Relaxed structures from a DFT study of these cases:
- tricarbonyl(2,3-dimethylbutadiene)ruthenium adsorbed on amorphous HfO2 with 6.7 F per nm²
- the reaction Ru(dmbd)(CO)3 → Ru(dmbd)(CO)2* + CO (Ru(dmbd)(CO)3 = tricarbonyl(2,3-dimethylbutadiene)ruthenium) on amorphous HfO2 with 6.7 F per nm²

They can include metastable forms and reference structures, such as a clean host or a free molecule. Learned potentials proposed many of the starting structures, and made any amorphous part.

A slab (C9F8H16Hf28O58Ru), relaxed in r2SCAN+rVV10 with the first 49 atoms held:
120
Lattice="11.0452 0 0 -0.3012 10.8186 0 0 0 35" pbc="T T F"
H 3.936 6.808 6
O 4.146 7.474 6.655
H 0.503 1.544 7.021
H 2.618 3.776 7.006
O 1.034 0.885 7.479
O 1.971 3.436 7.627
H 6.892 8.544 7.691
O 1.544 9.102 7.87
O 9.528 8.735 8.066
Hf 3.057 7.979 8.209
H 4.377 10.627 8.22
O 2.018 6.307 8.3
O 4.565 9.685 8.312
O 6.901 8.256 8.61
Hf -0.088 9.996 8.558
O 10.165 4.413 8.75
Hf 2.333 1.742 8.914
O 4.261 1.958 8.916
Hf 1.026 4.792 8.981
H 6.879 6.044 8.958
O 9.872 0.572 9.287
O 6.962 5.309 9.578
O 7.57 2.533 9.751
Hf 8.725 8.243 9.782
O 1.72 0.124 9.932
Hf 5.617 9.168 10.042
O 1.548 3.061 10.13
Hf 8.717 4.309 10.109
O 3.958 7.954 10.117
Hf 5.618 2.347 10.356
O 9.403 6.454 10.39
O 10.53 9.066 10.431
O 5.564 0.263 10.567
Hf 8.797 1.012 10.78
O 7.66 9.826 10.836
O 0.983 5.385 10.872
O 5.046 4.194 10.951
O 6.887 7.56 10.973
O 9.74 2.813 11.216
Hf 6.206 5.764 11.69
O 1.466 8.172 11.661
Hf 0.732 10.249 11.7
Hf -0.152 6.857 11.828
Hf 0.517 3.438 11.92
O 7.726 4.499 11.956
O 4.279 2.08 12.061
O 6.846 1.814 12.203
Hf 3.387 7.977 12.179
O 5.192 9.052 12.168
O 9.953 0.182 12.259
O 0.98 1.497 12.355
O 4.18 6.144 12.36
Hf 5.176 0.325 12.647
O 10.297 5.04 12.608
O 2.764 10.185 12.578
Hf 4.033 3.957 12.814
O 9.401 8.114 12.811
Hf 7.378 8.707 12.76
O 2.047 4.097 13.189
O 6.852 6.839 13.418
O 6.697 10.466 13.545
Hf 7.389 3.194 13.609
O 5.77 4.393 13.652
O 0.411 9.884 13.724
O 0.405 6.85 13.929
Hf 10.73 1.058 13.99
O 2.982 8.082 14.236
O 8.796 1.782 14.309
O -0.047 3.139 14.252
O 4.423 0.133 14.529
O 3.794 2.731 14.552
Hf 10.296 5.128 14.592
O 8.315 4.749 14.744
Hf 2.224 10.103 14.733
Hf 10.112 8.608 14.751
O 7.873 8.671 14.904
O 1.526 1.163 15.029
O 6.416 1.937 15.02
Hf 1.909 3.291 15.126
Hf 7.79 0.273 15.215
Hf 7.49 6.617 15.288
O 9.518 10.508 15.332
O 3.308 5.153 15.38
Hf 1.91 6.841 15.391
O 9.497 6.82 15.624
O 0.845 5.018 15.849
F 5.464 7.099 15.83
Hf 4.627 1.586 15.918
O 0.959 8.605 15.863
F 6.278 0.09 16.648
F 3.046 10.811 16.639
F 6.727 5.359 16.792
Hf 4.626 5.458 16.79
F 2.806 2.611 16.878
F 5.129 3.45 16.888
F 3.135 7.017 17.074
O 8.654 1.256 17.425
O 7.52 7.78 17.622
H 0.831 10.062 17.866
H 0.44 8.042 18.048
C 8.825 0.432 18.225
C 7.968 8.583 18.323
H 1.019 0.837 18.629
F 4.279 5.335 18.658
C 0.867 10.592 18.816
H 10.537 6.799 18.892
C 0.162 7.65 19.024
H 1.881 10.473 19.211
H 1.073 7.278 19.504
Ru 8.735 9.867 19.483
C -0.12 10.074 19.815
C 10.584 8.688 19.905
H 10.665 1.199 20.543
C 7.226 10.26 20.616
C 10.521 0.137 20.703
H 9.196 7.321 20.812
C 9.566 8.339 20.854
O 6.345 10.482 21.306
H 10.067 10.681 21.74
H 9.569 8.769 21.847

A slab (C9F8H16Hf28O58Ru), relaxed in r2SCAN+rVV10 with the first 49 atoms held:
120
Lattice="11.0452 0 0 -0.3012 10.8186 0 0 0 35" pbc="T T F"
H 3.936 6.808 6
O 4.146 7.474 6.655
H 0.503 1.544 7.021
H 2.618 3.776 7.006
O 1.034 0.885 7.479
O 1.971 3.436 7.627
H 6.892 8.544 7.691
O 1.544 9.102 7.87
O 9.528 8.735 8.066
Hf 3.057 7.979 8.209
H 4.377 10.627 8.22
O 2.018 6.307 8.3
O 4.565 9.685 8.312
O 6.901 8.256 8.61
Hf -0.088 9.996 8.558
O 10.165 4.413 8.75
Hf 2.333 1.742 8.914
O 4.261 1.958 8.916
Hf 1.026 4.792 8.981
H 6.879 6.044 8.958
O 9.872 0.572 9.287
O 6.962 5.309 9.578
O 7.57 2.533 9.751
Hf 8.725 8.243 9.782
O 1.72 0.124 9.932
Hf 5.617 9.168 10.042
O 1.548 3.061 10.13
Hf 8.717 4.309 10.109
O 3.958 7.954 10.117
Hf 5.618 2.347 10.356
O 9.403 6.454 10.39
O 10.53 9.066 10.431
O 5.564 0.263 10.567
Hf 8.797 1.012 10.78
O 7.66 9.826 10.836
O 0.983 5.385 10.872
O 5.046 4.194 10.951
O 6.887 7.56 10.973
O 9.74 2.813 11.216
Hf 6.206 5.764 11.69
O 1.466 8.172 11.661
Hf 0.732 10.249 11.7
Hf -0.152 6.857 11.828
Hf 0.517 3.438 11.92
O 7.726 4.499 11.956
O 4.279 2.08 12.061
O 6.846 1.814 12.203
Hf 3.387 7.977 12.179
O 5.192 9.052 12.168
O 9.972 0.175 12.245
O 0.989 1.502 12.356
O 4.183 6.148 12.365
Hf 5.152 0.315 12.644
O 10.297 5.043 12.616
O 2.778 10.191 12.575
Hf 7.39 8.711 12.744
Hf 4.037 3.955 12.819
O 9.413 8.122 12.811
O 2.05 4.095 13.196
O 6.872 6.837 13.389
O 6.697 10.463 13.527
Hf 7.393 3.182 13.604
O 5.778 4.395 13.649
O 0.427 9.902 13.732
O 0.406 6.854 13.934
Hf 10.738 1.067 13.979
O 2.968 8.108 14.24
O 8.801 1.764 14.252
O -0.042 3.146 14.253
O 4.407 0.204 14.53
O 3.807 2.755 14.566
Hf 10.301 5.124 14.602
O 8.309 4.737 14.773
Hf 10.132 8.617 14.764
Hf 2.234 10.13 14.754
O 7.885 8.672 14.898
O 1.522 1.19 15.054
O 6.473 1.938 15.098
Hf 1.926 3.304 15.138
Hf 7.805 0.234 15.195
Hf 7.506 6.627 15.249
O 9.536 10.519 15.342
O 3.299 5.216 15.381
Hf 1.895 6.87 15.401
O 9.498 6.823 15.624
F 5.479 7.16 15.729
O 0.842 5.023 15.862
O 0.943 8.623 15.876
Hf 4.659 1.62 15.955
F 5.957 10.69 16.476
F 3.352 0.018 16.644
H 9.994 1.83 16.684
H 8.507 2.893 16.681
F 5.226 3.643 16.682
Hf 4.629 5.573 16.764
F 2.891 2.658 16.892
F 6.787 5.656 16.955
F 3.158 7.104 17.062
C 9.222 2.323 17.266
H 0.017 0.662 17.798
O 8.157 8.872 17.937
C 8.171 9.98 18.237
O 5.658 1.649 18.367
H 8.195 4.513 18.426
C 9.596 2.902 18.532
C 6.761 1.423 18.635
H 9.879 5.003 18.577
F 4.261 5.329 18.617
C 10.803 0.811 18.84
Ru 8.579 0.955 18.886
C 9.136 4.272 18.918
C 10.457 2.102 19.342
H 0.27 0.144 19.524
H 9.014 4.398 19.992
H 0.767 3.167 20.571
C 8.356 0.496 20.733
C 10.92 2.547 20.695
H 10.176 3.135 21.229
H 0.154 1.691 21.309
O 8.232 0.255 21.844

A slab (C9F8H16Hf28O58Ru), relaxed in r2SCAN+rVV10 with the first 49 atoms held:
120
Lattice="11.0452 0 0 -0.3012 10.8186 0 0 0 35" pbc="T T F"
H 3.936 6.808 6
O 4.146 7.474 6.655
H 0.503 1.544 7.021
H 2.618 3.776 7.006
O 1.034 0.885 7.479
O 1.971 3.436 7.627
H 6.892 8.544 7.691
O 1.544 9.102 7.87
O 9.528 8.735 8.066
Hf 3.057 7.979 8.209
H 4.377 10.627 8.22
O 2.018 6.307 8.3
O 4.565 9.685 8.312
O 6.901 8.256 8.61
Hf -0.088 9.996 8.558
O 10.165 4.413 8.75
Hf 2.333 1.742 8.914
O 4.261 1.958 8.916
Hf 1.026 4.792 8.981
H 6.879 6.044 8.958
O 9.872 0.572 9.287
O 6.962 5.309 9.578
O 7.57 2.533 9.751
Hf 8.725 8.243 9.782
O 1.72 0.124 9.932
Hf 5.617 9.168 10.042
O 1.548 3.061 10.13
Hf 8.717 4.309 10.109
O 3.958 7.954 10.117
Hf 5.618 2.347 10.356
O 9.403 6.454 10.39
O 10.53 9.066 10.431
O 5.564 0.263 10.567
Hf 8.797 1.012 10.78
O 7.66 9.826 10.836
O 0.983 5.385 10.872
O 5.046 4.194 10.951
O 6.887 7.56 10.973
O 9.74 2.813 11.216
Hf 6.206 5.764 11.69
O 1.466 8.172 11.661
Hf 0.732 10.249 11.7
Hf -0.152 6.857 11.828
Hf 0.517 3.438 11.92
O 7.726 4.499 11.956
O 4.279 2.08 12.061
O 6.846 1.814 12.203
Hf 3.387 7.977 12.179
O 5.192 9.052 12.168
O 9.941 0.187 12.267
O 0.975 1.492 12.352
O 4.184 6.145 12.363
Hf 5.178 0.328 12.65
O 10.292 5.046 12.605
O 2.76 10.183 12.574
Hf 4.036 3.96 12.818
O 9.397 8.12 12.821
Hf 7.384 8.709 12.758
O 2.051 4.098 13.188
O 6.863 6.833 13.393
Hf 7.39 3.185 13.603
O 6.707 10.46 13.557
O 5.778 4.4 13.661
O 0.402 9.887 13.729
O 0.401 6.857 13.93
Hf 10.726 1.058 13.995
O -0.041 3.144 14.219
O 2.974 8.084 14.235
O 8.796 1.785 14.333
O 4.413 0.13 14.523
O 3.789 2.728 14.537
Hf 10.306 5.13 14.588
Hf 2.218 10.099 14.736
O 8.322 4.717 14.762
Hf 10.112 8.604 14.769
O 7.86 8.643 14.94
O 1.529 1.169 15.026
O 6.404 1.919 14.986
Hf 1.911 3.286 15.123
Hf 7.78 0.27 15.232
Hf 7.49 6.587 15.249
O 9.504 10.507 15.345
O 3.318 5.153 15.38
Hf 1.91 6.85 15.407
O 9.486 6.806 15.619
O 0.859 5.027 15.829
F 5.483 7.108 15.79
Hf 4.624 1.584 15.906
O 0.947 8.602 15.87
F 6.243 0.071 16.624
F 3.034 10.809 16.63
H 10.217 2.991 16.699
F 5.221 3.489 16.8
Hf 4.638 5.471 16.781
F 2.895 2.612 16.87
H 8.303 2.613 16.881
F 6.774 5.512 16.9
F 3.176 7.041 17.054
C 10.771 2.594 17.542
H 0.756 2.921 17.628
H 0.377 10.425 17.607
C 8.158 1.999 17.765
H 8.325 9.701 17.91
C 10.476 1.273 18.029
H 7.123 1.847 18.039
C 9.092 0.962 18.157
C 0.519 0.324 18.418
H 1.459 0.855 18.56
F 4.209 5.249 18.613
C 8.312 10.465 18.7
O 9.002 5.789 18.868
C 9.165 4.675 19.074
H 7.287 10.541 19.059
Ru 9.5 2.803 19.312
H -0.015 10.578 19.32
H 8.945 10.091 19.503
C -0.081 2.961 20.533
C 8.255 2.45 20.723
O 0.812 3.032 21.243
O 7.487 2.211 21.536

A slab (C9F8H16Hf28O58Ru), relaxed in r2SCAN+rVV10 with the first 49 atoms held:
120
Lattice="11.0452 0 0 -0.3012 10.8186 0 0 0 35" pbc="T T F"
H 3.936 6.808 6
O 4.146 7.474 6.655
H 0.503 1.544 7.021
H 2.618 3.776 7.006
O 1.034 0.885 7.479
O 1.971 3.436 7.627
H 6.892 8.544 7.691
O 1.544 9.102 7.87
O 9.528 8.735 8.066
Hf 3.057 7.979 8.209
H 4.377 10.627 8.22
O 2.018 6.307 8.3
O 4.565 9.685 8.312
O 6.901 8.256 8.61
Hf -0.088 9.996 8.558
O 10.165 4.413 8.75
Hf 2.333 1.742 8.914
O 4.261 1.958 8.916
Hf 1.026 4.792 8.981
H 6.879 6.044 8.958
O 9.872 0.572 9.287
O 6.962 5.309 9.578
O 7.57 2.533 9.751
Hf 8.725 8.243 9.782
O 1.72 0.124 9.932
Hf 5.617 9.168 10.042
O 1.548 3.061 10.13
Hf 8.717 4.309 10.109
O 3.958 7.954 10.117
Hf 5.618 2.347 10.356
O 9.403 6.454 10.39
O 10.53 9.066 10.431
O 5.564 0.263 10.567
Hf 8.797 1.012 10.78
O 7.66 9.826 10.836
O 0.983 5.385 10.872
O 5.046 4.194 10.951
O 6.887 7.56 10.973
O 9.74 2.813 11.216
Hf 6.206 5.764 11.69
O 1.466 8.172 11.661
Hf 0.732 10.249 11.7
Hf -0.152 6.857 11.828
Hf 0.517 3.438 11.92
O 7.726 4.499 11.956
O 4.279 2.08 12.061
O 6.846 1.814 12.203
Hf 3.387 7.977 12.179
O 5.192 9.052 12.168
O 9.958 0.182 12.26
O 0.983 1.503 12.353
O 4.183 6.148 12.363
Hf 5.142 0.311 12.647
O 10.298 5.045 12.617
O 2.781 10.2 12.579
Hf 7.395 8.704 12.73
Hf 4.035 3.96 12.812
O 9.417 8.122 12.806
O 2.048 4.104 13.188
O 6.868 6.838 13.386
O 6.703 10.459 13.486
Hf 7.387 3.17 13.62
O 5.775 4.383 13.653
O 0.427 9.907 13.73
O 0.4 6.862 13.935
Hf 10.741 1.074 13.99
O 2.966 8.11 14.234
O 8.812 1.785 14.307
O -0.04 3.155 14.259
O 4.436 0.172 14.556
O 3.796 2.76 14.554
Hf 10.292 5.132 14.601
O 8.298 4.752 14.76
Hf 10.138 8.62 14.763
Hf 2.234 10.132 14.761
O 7.893 8.681 14.885
O 1.534 1.2 15.038
O 6.46 1.885 15.11
Hf 1.92 3.325 15.13
Hf 7.814 0.179 15.16
Hf 7.503 6.63 15.246
O 3.295 5.224 15.373
Hf 1.895 6.874 15.401
O 9.544 10.522 15.356
O 9.494 6.831 15.625
F 5.472 7.164 15.701
Hf 4.635 1.643 15.946
O 0.841 5.038 15.854
O 0.949 8.633 15.873
F 3.33 0.036 16.643
F 5.243 3.668 16.644
F 6.186 10.563 16.566
H 9.409 2.799 16.798
Hf 4.629 5.587 16.759
F 2.879 2.7 16.886
F 6.785 5.698 16.968
F 3.159 7.115 17.056
H 10.691 1.195 17.193
H 8.117 3.815 17.446
C 9.125 3.447 17.63
H 9.798 4.315 17.632
C 0.036 1.169 18.208
O 5.389 1.524 18.198
H 0.958 1.76 18.232
O 8.187 9.084 18.323
H 0.317 0.137 18.424
F 4.265 5.325 18.606
C 6.42 1.316 18.703
C 7.989 10.096 18.824
C 9.212 2.764 18.961
C 10.124 1.698 19.229
Ru 8.023 1.01 19.618
H 7.553 3.851 19.797
C 8.339 3.145 20.04
C 10.05 1.107 20.53
H 10.62 0.198 20.682
H 8.734 3.251 21.043
C 7.266 0.531 21.318
H 9.959 1.73 21.41
O 6.842 0.273 22.346

A slab (C9F8H16Hf28O58Ru), relaxed in r2SCAN+rVV10 with the first 49 atoms held:
120
Lattice="11.0452 0 0 -0.3012 10.8186 0 0 0 35" pbc="T T F"
H 3.936 6.808 6
O 4.146 7.474 6.655
H 0.503 1.544 7.021
H 2.618 3.776 7.006
O 1.034 0.885 7.479
O 1.971 3.436 7.627
H 6.892 8.544 7.691
O 1.544 9.102 7.87
O 9.528 8.735 8.066
Hf 3.057 7.979 8.209
H 4.377 10.627 8.22
O 2.018 6.307 8.3
O 4.565 9.685 8.312
O 6.901 8.256 8.61
Hf -0.088 9.996 8.558
O 10.165 4.413 8.75
Hf 2.333 1.742 8.914
O 4.261 1.958 8.916
Hf 1.026 4.792 8.981
H 6.879 6.044 8.958
O 9.872 0.572 9.287
O 6.962 5.309 9.578
O 7.57 2.533 9.751
Hf 8.725 8.243 9.782
O 1.72 0.124 9.932
Hf 5.617 9.168 10.042
O 1.548 3.061 10.13
Hf 8.717 4.309 10.109
O 3.958 7.954 10.117
Hf 5.618 2.347 10.356
O 9.403 6.454 10.39
O 10.53 9.066 10.431
O 5.564 0.263 10.567
Hf 8.797 1.012 10.78
O 7.66 9.826 10.836
O 0.983 5.385 10.872
O 5.046 4.194 10.951
O 6.887 7.56 10.973
O 9.74 2.813 11.216
Hf 6.206 5.764 11.69
O 1.466 8.172 11.661
Hf 0.732 10.249 11.7
Hf -0.152 6.857 11.828
Hf 0.517 3.438 11.92
O 7.726 4.499 11.956
O 4.279 2.08 12.061
O 6.846 1.814 12.203
Hf 3.387 7.977 12.179
O 5.192 9.052 12.168
O 9.952 0.184 12.267
O 0.985 1.499 12.353
O 4.18 6.147 12.356
O 10.308 5.049 12.636
O 2.784 10.205 12.585
Hf 5.14 0.307 12.652
Hf 7.39 8.713 12.729
Hf 4.032 3.967 12.797
O 9.416 8.118 12.799
O 2.051 4.115 13.176
O 6.831 6.859 13.387
O 6.688 10.452 13.505
Hf 7.38 3.165 13.621
O 5.768 4.374 13.651
O 0.433 9.907 13.728
O 0.393 6.871 13.945
Hf 10.745 1.078 13.994
O -0.024 3.156 14.239
O 2.98 8.115 14.231
O 8.819 1.802 14.325
O 3.784 2.76 14.535
O 4.446 0.157 14.576
Hf 10.284 5.118 14.629
O 8.27 4.791 14.687
Hf 10.145 8.608 14.749
Hf 2.231 10.129 14.766
O 7.918 8.682 14.874
O 1.535 1.202 15.049
O 6.45 1.85 15.134
Hf 1.916 3.338 15.114
Hf 7.842 0.175 15.174
Hf 7.504 6.632 15.232
O 3.33 5.242 15.348
Hf 1.908 6.876 15.392
O 9.571 10.522 15.356
O 9.492 6.827 15.64
O 0.883 5.053 15.83
F 5.496 7.197 15.75
Hf 4.603 1.666 15.929
O 0.968 8.641 15.87
F 5.232 3.67 16.62
F 3.334 0.062 16.66
O 9.639 3.754 16.791
Hf 4.641 5.594 16.752
F 6.503 10.52 16.761
F 2.866 2.726 16.882
F 6.805 5.655 16.942
F 3.157 7.1 17.067
C 9.043 3.204 17.608
H 9.522 0.069 17.717
H 0.464 1.268 17.778
O 5.461 1.561 18.172
C 6.524 1.849 18.543
F 4.281 5.3 18.601
C 9.215 0.36 18.715
C 0.449 1.474 18.85
H 0.777 2.5 19.016
Ru 8.262 2.333 19.103
H 8.29 10.452 19.219
H 1.198 0.813 19.298
C 10.149 1.168 19.437
C 7.793 4.027 19.874
O 7.517 5.028 20.35
C 9.697 1.711 20.678
H 0.143 3.267 20.914
H 8.01 0.339 20.966
C 8.36 1.358 21.074
C 10.542 2.626 21.511
H 7.961 1.874 21.94
H 9.917 3.254 22.146
H 0.137 2.03 22.169

A slab (C8F8H16Hf28O57Ru), relaxed in r2SCAN+rVV10 with the first 49 atoms held:
118
Lattice="11.0452 0 0 -0.3012 10.8186 0 0 0 35" pbc="T T F"
H 3.936 6.808 6
O 4.146 7.474 6.655
H 0.503 1.544 7.021
H 2.618 3.776 7.006
O 1.034 0.885 7.479
O 1.971 3.436 7.627
H 6.892 8.544 7.691
O 1.544 9.102 7.87
O 9.528 8.735 8.066
Hf 3.057 7.979 8.209
H 4.377 10.627 8.22
O 2.018 6.307 8.3
O 4.565 9.685 8.312
O 6.901 8.256 8.61
Hf -0.088 9.996 8.558
O 10.165 4.413 8.75
Hf 2.333 1.742 8.914
O 4.261 1.958 8.916
Hf 1.026 4.792 8.981
H 6.879 6.044 8.958
O 9.872 0.572 9.287
O 6.962 5.309 9.578
O 7.57 2.533 9.751
Hf 8.725 8.243 9.782
O 1.72 0.124 9.932
Hf 5.617 9.168 10.042
O 1.548 3.061 10.13
Hf 8.717 4.309 10.109
O 3.958 7.954 10.117
Hf 5.618 2.347 10.356
O 9.403 6.454 10.39
O 10.53 9.066 10.431
O 5.564 0.263 10.567
Hf 8.797 1.012 10.78
O 7.66 9.826 10.836
O 0.983 5.385 10.872
O 5.046 4.194 10.951
O 6.887 7.56 10.973
O 9.74 2.813 11.216
Hf 6.206 5.764 11.69
O 1.466 8.172 11.661
Hf 0.732 10.249 11.7
Hf -0.152 6.857 11.828
Hf 0.517 3.438 11.92
O 7.726 4.499 11.956
O 4.279 2.08 12.061
O 6.846 1.814 12.203
Hf 3.387 7.977 12.179
O 5.192 9.052 12.168
O 9.959 0.184 12.254
O 0.986 1.497 12.35
O 4.179 6.145 12.36
O 10.295 5.046 12.612
O 2.774 10.187 12.582
Hf 5.17 0.32 12.654
Hf 4.029 3.964 12.805
O 9.401 8.119 12.814
Hf 7.379 8.716 12.759
O 2.045 4.112 13.191
O 6.853 6.838 13.387
Hf 7.377 3.18 13.609
O 6.686 10.453 13.582
O 5.768 4.401 13.654
O 0.419 9.887 13.726
O 0.399 6.855 13.935
Hf 10.739 1.06 13.985
O -0.045 3.141 14.224
O 2.974 8.089 14.238
O 8.791 1.766 14.305
O 4.418 0.153 14.544
O 3.783 2.757 14.535
Hf 10.298 5.117 14.598
O 8.31 4.721 14.75
Hf 2.22 10.109 14.75
Hf 10.123 8.598 14.758
O 7.869 8.636 14.921
O 1.533 1.179 15.026
O 6.413 1.933 15.027
Hf 1.9 3.303 15.126
Hf 7.819 0.278 15.246
Hf 7.494 6.582 15.236
O 9.522 10.504 15.302
O 3.311 5.182 15.403
Hf 1.904 6.856 15.403
O 9.484 6.803 15.623
O 0.85 5.023 15.838
F 5.486 7.135 15.777
Hf 4.599 1.629 15.911
O 0.948 8.608 15.87
F 3.338 0.018 16.647
F 6.19 0.171 16.73
F 5.188 3.54 16.806
Hf 4.635 5.522 16.792
F 2.857 2.639 16.87
F 6.779 5.56 16.922
O 9.93 2.551 17.121
F 3.181 7.092 17.053
H 7.967 9.006 17.208
C 9.015 1.905 17.416
H 5.743 8.652 17.896
C 8.193 9.641 18.06
Ru 7.713 0.875 18.276
H 9.252 9.696 18.287
F 4.25 5.363 18.645
C 6.889 2.422 18.998
C 5.989 8.766 18.953
C 7.212 9.619 19.111
H 6.188 7.769 19.362
O 6.476 3.35 19.529
H 5.111 9.162 19.459
H 9.798 0.185 19.823
C 8.825 0.613 20.041
C 7.366 10.557 20.162
H 8.875 1.434 20.749
H 5.383 10.452 21.04
C 6.409 10.697 21.307
H 6.731 0.896 21.698
H 6.71 10.028 22.119

A slab (C8F8H16Hf28O57Ru), relaxed in r2SCAN+rVV10 with the first 49 atoms held:
118
Lattice="11.0452 0 0 -0.3012 10.8186 0 0 0 35" pbc="T T F"
H 3.936 6.808 6
O 4.146 7.474 6.655
H 0.503 1.544 7.021
H 2.618 3.776 7.006
O 1.034 0.885 7.479
O 1.971 3.436 7.627
H 6.892 8.544 7.691
O 1.544 9.102 7.87
O 9.528 8.735 8.066
Hf 3.057 7.979 8.209
H 4.377 10.627 8.22
O 2.018 6.307 8.3
O 4.565 9.685 8.312
O 6.901 8.256 8.61
Hf -0.088 9.996 8.558
O 10.165 4.413 8.75
Hf 2.333 1.742 8.914
O 4.261 1.958 8.916
Hf 1.026 4.792 8.981
H 6.879 6.044 8.958
O 9.872 0.572 9.287
O 6.962 5.309 9.578
O 7.57 2.533 9.751
Hf 8.725 8.243 9.782
O 1.72 0.124 9.932
Hf 5.617 9.168 10.042
O 1.548 3.061 10.13
Hf 8.717 4.309 10.109
O 3.958 7.954 10.117
Hf 5.618 2.347 10.356
O 9.403 6.454 10.39
O 10.53 9.066 10.431
O 5.564 0.263 10.567
Hf 8.797 1.012 10.78
O 7.66 9.826 10.836
O 0.983 5.385 10.872
O 5.046 4.194 10.951
O 6.887 7.56 10.973
O 9.74 2.813 11.216
Hf 6.206 5.764 11.69
O 1.466 8.172 11.661
Hf 0.732 10.249 11.7
Hf -0.152 6.857 11.828
Hf 0.517 3.438 11.92
O 7.726 4.499 11.956
O 4.279 2.08 12.061
O 6.846 1.814 12.203
Hf 3.387 7.977 12.179
O 5.192 9.052 12.168
O 9.969 0.183 12.254
O 0.997 1.501 12.347
O 4.183 6.15 12.361
O 10.292 5.049 12.615
O 2.794 10.206 12.591
Hf 5.138 0.309 12.67
Hf 7.385 8.714 12.739
Hf 4.015 3.968 12.798
O 9.416 8.122 12.784
O 2.033 4.143 13.177
O 6.855 6.839 13.383
Hf 7.356 3.174 13.614
O 6.681 10.442 13.56
O 5.763 4.386 13.652
O 0.432 9.904 13.723
O 0.39 6.868 13.933
Hf 10.765 1.073 13.983
O -0.043 3.15 14.221
O 2.963 8.107 14.234
O 8.807 1.775 14.271
O 3.766 2.806 14.524
O 4.449 0.145 14.606
Hf 10.285 5.118 14.599
O 8.292 4.733 14.748
Hf 10.137 8.605 14.732
Hf 2.227 10.118 14.768
O 7.924 8.651 14.858
O 1.546 1.206 15.023
O 6.433 1.824 15.125
Hf 1.901 3.339 15.115
Hf 7.873 0.266 15.189
Hf 7.511 6.605 15.229
O 9.564 10.525 15.332
O 3.292 5.257 15.388
Hf 1.887 6.873 15.402
O 9.493 6.816 15.623
F 5.497 7.209 15.73
O 0.836 5.042 15.838
O 0.938 8.632 15.868
Hf 4.553 1.675 15.97
F 3.265 0.007 16.649
F 5.199 3.697 16.638
H 6.124 9.555 16.675
Hf 4.635 5.617 16.762
F 2.836 2.712 16.877
O 9.635 2.839 17.028
F 6.792 5.686 16.952
F 3.167 7.165 17.046
H 7.868 9.293 17.093
C 6.955 9.839 17.334
C 8.771 2.156 17.382
F 5.482 1.309 17.732
Ru 7.597 0.999 18.271
H 4.472 9.657 18.33
H 9.316 10.065 18.339
F 4.299 5.435 18.625
C 6.57 9.775 18.747
C 5.176 9.374 19.112
C 8.813 10.622 19.126
H 5.124 8.285 19.226
C 7.541 2.274 19.654
C 7.566 10.129 19.681
H 9.809 0.246 19.831
H 4.842 9.816 20.049
O 7.5 3.035 20.508
C 7.335 10.126 21.16
H 6.302 10.328 21.433
H 7.598 9.142 21.559
H 8.279 0.039 21.65
